Simulation summary

Task: estimate the HSE06 result for Ba2CaSrNb2O9 (P-3m1).
Answer: highest phonon frequency at q = 0 for the cell used in the calculation 850.7 cm⁻¹

Task: estimate the HSE06 result for Cu3AlGa2S6 (C2/m).
Answer: highest phonon frequency at q = 0 for the cell used in the calculation 436.3 cm⁻¹ and CuGaS2–CuAlS2 mixing energy (R-3m endmembers as reference) 1.200 meV/atom

Q: What does r2SCAN give for Na2BF5 (I41/amd)?
A: The highest phonon frequency at q = 0 for the cell used in the calculation is 1082 cm⁻¹.

Task: estimate the MACE-MPA-0+D3(BJ) (machine-learned potential) result for La2Se3 (Pnma).
Answer: highest phonon frequency at q = 0 for the cell used in the calculation 187.4 cm⁻¹

Q: What does r2SCAN give for SnLi2N2 (P-3m1)?
A: The highest phonon frequency at q = 0 for the cell used in the calculation is 612.7 cm⁻¹.

Task: estimate the LDA result for Co2NbTaGe2 (P-4m2).
Answer: highest phonon frequency at q = 0 for the cell used in the calculation 322.4 cm⁻¹ and NbCoGe–TaCoGe mixing energy (F-43m endmembers as reference) -0.399 meV/atom

Task: estimate the r2SCAN result for Cs3KAu2Bi2 (Pm).
Answer: highest phonon frequency at q = 0 for the cell used in the calculation 147.1 cm⁻¹ and Cs2AuBi–K2AuBi mixing energy (Cmcm endmembers as reference) 5.921 meV/atom

Task: estimate the HSE06 result for Cs3FrBr4Cl4 (Amm2).
Answer: highest phonon frequency at q = 0 for the cell used in the calculation 260.4 cm⁻¹ and FrBrCl–CsBrCl mixing energy (C2/m endmembers as reference) 0.452 meV/atom